HfZrCoSi2 in C2/m, #12, neutral antisite Co on the Hf sublattice (CoHf), 30-atom supercell, elemental reference states | MACE-MPA-0 (machine-learned potential) | formation energy: 2.7 eV
La2Pd3AgP4 in P-4m2, #115 | DFT-PBEsol | formation energy: -1.0 eV/atom
Mg2BiN in R-3m, #166 | r2SCAN+D4 | density of states within about 0.2 eV of the Fermi level: 0.104 states/eV per atom
LaYRu2Si2 in P4mm, #99, Ti on the Y site (TiY), 1 of 4 replaced | DFT-r2SCAN | density of states within about 0.4 eV of the Fermi level: 0.576 states/eV per atom
Mn6Ge2P(10-10) surface in P-62m, #189, thickness t = 16.4 Å | DFT-r2SCAN | magnetic moment: 2.1 μB/atom
Gd3CuO6 in P-1, #2 | PBEsol+DMFT | largest lasting moment of a d shell in the paramagnet: 0.008 μB | largest instantaneous moment of a d shell: 0.811 μB
Pb2CdSe3 in P-3m1 | DFT-PBEsol | elastic Debye temperature: 192.4 K
MoCuAl2 in P4/mmm | PET-OMat-S (machine-learned potential) | shear modulus (Hill average): 74.93 GPa | Young's modulus (Hill average): 192.0 GPa | elastic constant C11: 205.4 GPa | elastic constant C12: 110.7 GPa | elastic constant C13: 116.6 GPa | elastic constant C33: 219.5 GPa
Mg2PdAl(0001) surface in P63/mmc, #194, thickness t = 8.6 Å | DFT-HSE06 | calculated band gap: 0.0 eV
ZrIr(001) surface in Cmcm, #63, thickness t = 8.6 Å | DFT-HSE06 | work function: 4.2 eV
ZrV2Ru3 in P4/mmm, #123 | SevenNet-0 (machine-learned potential) | elastic constant C44: 34.94 GPa | Poisson's ratio (Hill average): 0.415 | longitudinal speed of sound in a polycrystal: 5.307 km/s | transverse speed of sound in a polycrystal: 2.020 km/s | elastic Debye temperature: 276.4 K
BeCdGe2P4 in I-4, Cu substituting for Cd, 1 in 5 | MACE-MPA-0 (machine-learned potential) | substitution energy: -0.2 eV
SrY2F8(001) surface in C2, #5, thickness t = 10.3 Å | DFT (LDA) | calculated band gap: 6.4 eV
Ti3Si in Cmcm, #63, As on the Si site (AsSi), 1 of 8 replaced | r2SCAN+SOC (remark: doubtful: the cells may differ in a second way, such as a distortion that only some of them made, so their differences needn't come from the stated change) | density of states within about 0.4 eV of the Fermi level: 0.925 states/eV per atom
Sr5Cu3 in Fmmm, #69, neutral Cu vacancy (VCu) (9-fold site), 32-site supercell | DFT-r2SCAN | density of states within about 0.4 eV of the Fermi level: 0.721 states/eV per atom
Sc3CoIn in P63/mmc, #194 | DFT (LDA) | density of states within about 0.4 eV of the Fermi level: 0.899 states/eV per atom
LiFeAl2O6 in C2/m, (010) surface, 4.2 Å film | DFT-HSE06 (remark: not the ground state) | electron affinity: 4.8 eV
cubic SrTiO3 in Pm-3m, Co substituting for Ti, 1 in 8 | DFT-r2SCAN (remark: doubtful) | change in volume per atom: -0.361 %
Mg6Ag5Sn in C2/m, #12, neutral Ag vacancy (VAg) (site 3 of 3), 24-atom supercell, elemental reference states | MS-B86bl (remark: doubtful: it includes the strain energy of another functional's geometry) | formation energy: 0.8 eV
Rb2TcCl2I4(110) surface in C2/m, #12, thickness t = 12.2 Å | DFT-PBEsol | surface energy: 0.1 J/m2
Na6AsBi(11-20) surface in P-6m2, #187, thickness t = 7.9 Å | DFT-HSE06 | electron affinity: 3.4 eV
Sr2MgAg in P4/mmm, #123 | DFT-HSE06 | density of states within about 0.4 eV of the Fermi level: 0.724 states/eV per atom
nickel diselenide in P-3m1, #164, free-standing 2D crystal, 5-layer | TASK | density of states within about 0.2 eV of the Fermi level: 0.402 states/eV per atom
Cs3Cl2Br in P-3m1, #164, Se on the Br site (SeBr), 1 of 4 replaced | DD-RSH-CAM (remark: doubtful) | calculated widest gap near the Fermi level: 3.734 eV
V2Ti2O7 in P-1, (010) surface, 10.0 Å film | MACE-MPA-0 (machine-learned potential) | surface energy: 0.9 J/m2
Ba2SrS3(10-10) surface in P-3m1, #164, thickness t = 15.2 Å | DFT-HSE06 | ionization potential: 4.2 eV
Mg3Y3PdCuGa in P3, #143, neutral N at an interstitial site (N_i), 27-site supercell | HSE12s | density of states within about 0.4 eV of the Fermi level: 0.569 states/eV per atom
Sr2Au3Ag(010) surface in Cm, #8, thickness t = 4.7 Å | DFT-r2SCAN | surface energy: 0.9 J/m2
Cu4Al3(11-20) surface in R3m, #160, thickness t = 6.8 Å | HISS (remark: doubtful: it includes the strain energy of another functional's geometry) | surface energy: 1.2 J/m2
MoMnAs(110) surface in F-43m, #216, thickness t = 9.9 Å | DFT-PBEsol (remark: doubtful) | work function: 4.4 eV
YTaN2O in Pnma, #62 | MACE-MPA-0 (machine-learned potential) | formation energy: -2.0 eV/atom
BaYAgSSe2 in Cmcm, #63 | DFT-PBEsol | electron effective mass: 0.60 m_e